harmonic transition-state theory on rev-vdW-DF2 gives the reaction IrCp(CO)2* → IrCp(CO)* + CO* on Ir(111) precovered with 5.0 O per nm² (1.61 nm² cell) (remark: this method missed its lab check on clean surfaces' barriers; an adsorbate's ring lies on the surface, and has nearly left its metal; may be too fast, as any rise to the separated fragments isn't counted) a log10 of the rate constant of the forward reaction in s⁻¹ at 200 °C of 7.5, a log10 of the rate constant of the forward reaction in s⁻¹ at 300 °C of 8.5 and a log10 of the rate constant of the forward reaction in s⁻¹ at 400 °C of 9.2.
harmonic transition-state theory on optB88-vdW//rev-vdW-DF2 gives Al(CH3CH(CH2)CH3)(Me-amd)* → Al(Me-amd)* + CH3CH(CH2)CH3* on the Al/Ru-terminated RuAl(110) surface (Me-amd: N,N'-dimethylacetamidinate) (remark: the same calculation in rev-vdW-DF2 missed its lab check on barriers) a log10 of the rate constant of the forward reaction in s⁻¹ at 200 °C of 9.1, a log10 of the rate constant of the forward reaction in s⁻¹ at 300 °C of 9.9, a log10 of the rate constant of the forward reaction in s⁻¹ at 400 °C of 10.4 and a log₁₀(k_−1/s⁻¹), reverse step, per site with θ = 1 for each reacting adsorbate, T = 300 °C of 9.8.
harmonic transition-state theory on optB88-vdW//rev-vdW-DF2 predicts that the reaction Rh(hfac)(CO)2* + O* → Rh(CO)2* + CF3C(O)2CHC(CF3)O* on Rh(111) precovered with 7.6 O per nm² (1.57 nm² cell, hfac: hexafluoroacetylacetonate) (remark: the same calculation in rev-vdW-DF2 missed its lab check on clean surfaces' barriers; the layer rearranges into a higher form than its reference, and a lower one may exist; the layer has a lower arrangement that the search missed; the search may have missed a lower arrangement of the layer; the barrier may be too low, as DFT didn't follow the whole path; DFT didn't follow the whole path; may be too fast, as any rise to the separated fragments isn't counted) has a log10 of the forward rate constant in s⁻¹ at 200 °C, per site at unit coverages of -8.9, a log10 of the forward rate constant in s⁻¹ at 300 °C, per site at unit coverages of -5.3 and a log10 of the forward rate constant in s⁻¹ at 400 °C, per site at unit coverages of -2.8.
harmonic transition-state theory on rev-vdW-DF2 gives MoO2Cl2* → MoO2Cl* + Cl* on Mo(321) precovered with 12.6 NH/nm² (1.11 nm² cell) (remark: this method missed its lab check on clean surfaces' barriers; a bond is so stretched that an adsorbate may be little more than its pieces; it may split as it lands; the saddle has no imaginary mode on a rigid slab; may be too fast, as any rise to the separated fragments isn't counted) a log10 of the rate constant of the forward reaction in s⁻¹ at 200 °C of 11.9, a log10 of the rate constant of the forward reaction in s⁻¹ at 300 °C of 12.0 and a log10 of the rate constant of the forward reaction in s⁻¹ at 400 °C of 12.0.
harmonic transition-state theory on rev-vdW-DF2 gives the reaction Ni(tmeda)Cl2* → Ni(CH3N(CH2)CH2CH2N(CH3)CH3)Cl2* + H* on Al-terminated Ni2Al3(10-11) (tmeda: tetramethylethylenediamine) (remark: this method missed its lab check on barriers; it probably has a faster way to split) a log10 of the rate constant of the forward reaction in s⁻¹ at 200 °C of 0.2, a log10 of the rate constant of the forward reaction in s⁻¹ at 300 °C of 2.4, a log10 of the rate constant of the forward reaction in s⁻¹ at 400 °C of 3.9, a log₁₀(k_−1/s⁻¹), reverse step, per site with θ = 1 for each reacting adsorbate, T = 300 °C of -1.0 and a common logarithm of the reaction probability per molecule striking the surface from the gas at 300 °C of 0.0.
harmonic transition-state theory on r2SCAN+rVV10//rev-vdW-DF2 gives Hf(HBr)N* formation from Hf(NH)Br* on Hf/N-terminated HfN(100) (remark: the same calculation in rev-vdW-DF2 missed its lab check on barriers; the path's real top is probably higher; only an estimate, as no saddle converged) a log10 of the rate constant of the forward reaction in s⁻¹ at 200 °C of -24.4, a log10 of the rate constant of the forward reaction in s⁻¹ at 300 °C of -17.8, a log10 of the rate constant of the forward reaction in s⁻¹ at 400 °C of -13.1 and a log₁₀ of the backward rate constant k_b (s⁻¹) at 300 °C of 12.6.
harmonic transition-state theory on optB88-vdW//rev-vdW-DF2 gives the reaction AlH3(N(CH3)3)* → AlH3* + N(CH3)3* on Ru(0001) carrying 9.8 preadsorbed O per nm² (1.02 nm² cell) (remark: the same calculation in rev-vdW-DF2 missed its lab check on clean surfaces' barriers; it may split as it lands; the barrier may be too high, as the path starts above the reactants' lowest state; may be too fast, as any rise to the separated fragments isn't counted) a log10 of the rate constant of the forward reaction in s⁻¹ at 200 °C of -2.6, a log10 of the rate constant of the forward reaction in s⁻¹ at 300 °C of 0.2 and a log10 of the rate constant of the forward reaction in s⁻¹ at 400 °C of 2.2.
harmonic transition-state theory on RPBE//rev-vdW-DF2 predicts that the reaction Mo(NH2)(PF3)3* → Mo(PF3)3* + NH2* on Mo/N-terminated β-Mo2N(001) has a log10 of the rate constant of the forward reaction in s⁻¹ at 200 °C of 4.6, a log10 of the rate constant of the forward reaction in s⁻¹ at 300 °C of 6.1, a log10 of the rate constant of the forward reaction in s⁻¹ at 400 °C of 7.2 and a log₁₀(k_−1/s⁻¹), reverse step, per site with θ = 1 for each reacting adsorbate, T = 300 °C of 8.7.
harmonic transition-state theory on optB88-vdW//rev-vdW-DF2 predicts that the reaction Co(acac)2* → Co(acac)* + acac* on Al/Co-terminated CoAl(110) (acac: acetylacetonate) (remark: the same calculation in rev-vdW-DF2 missed its lab check on barriers; the program warned about an electronic state) has a log10 of the rate constant of the forward reaction in s⁻¹ at 200 °C of 1.2, a log10 of the rate constant of the forward reaction in s⁻¹ at 300 °C of 3.6, a log10 of the rate constant of the forward reaction in s⁻¹ at 400 °C of 5.3 and a log₁₀(k_−1/s⁻¹), reverse step, per site with θ = 1 for each reacting adsorbate, T = 300 °C of -0.4.
harmonic transition-state theory on optB88-vdW//rev-vdW-DF2 gives the reaction HCN* → CH* + N* on Si/Ti-terminated Ti5Si3(0001) (remark: the same calculation in rev-vdW-DF2 missed its lab check on barriers; the program warned about an electronic state) a log10 of the rate constant of the forward reaction in s⁻¹ at 200 °C of -2.2, a log10 of the rate constant of the forward reaction in s⁻¹ at 300 °C of 0.5, a log10 of the rate constant of the forward reaction in s⁻¹ at 400 °C of 2.4 and a common logarithm of the reaction probability per molecule striking the surface from the gas at 300 °C of 0.0.
harmonic transition-state theory on r2SCAN+rVV10//rev-vdW-DF2 gives the reaction Cu(hfac)(vtms)* → Cu(CF3C(O)CC(CF3)O)(vtms)* + H* on Al/Cu-terminated θ-CuAl2(101) (hfac: hexafluoroacetylacetonate, vtms: vinyltrimethylsilane, SiC5H12) (remark: the same calculation in rev-vdW-DF2 missed its lab check on barriers; a much lower path may exist) a log10 of the rate constant of the forward reaction in s⁻¹ at 200 °C of -6.1, a log10 of the rate constant of the forward reaction in s⁻¹ at 300 °C of -2.6, a log10 of the rate constant of the forward reaction in s⁻¹ at 400 °C of -0.2 and a common logarithm of the reaction probability per molecule striking the surface from the gas at 300 °C of -0.2.
harmonic transition-state theory on optB88-vdW//rev-vdW-DF2 gives the reaction Ni(cyclo[C(CHCH3)CHCHCHCH])* → Ni* + cyclo[C(CHCH3)CHCHCHCH]* on Ni-terminated δ-Ni2Si(100) (axes b < a < c) precovered with 15.3 Si per nm² (1.05 nm² cell) (remark: the same calculation in rev-vdW-DF2 missed its lab check on clean surfaces' barriers; the saddle has no imaginary mode on a rigid slab; DFT didn't follow the whole path; the saddle is mainly another motion than the bond's breaking) a log10 of the rate constant of the forward reaction in s⁻¹ at 200 °C of 3.9, a log10 of the rate constant of the forward reaction in s⁻¹ at 300 °C of 5.4, a log10 of the rate constant of the forward reaction in s⁻¹ at 400 °C of 6.5 and a log₁₀(k_−1/s⁻¹), reverse step, per site with θ = 1 for each reacting adsorbate, T = 300 °C of 6.7.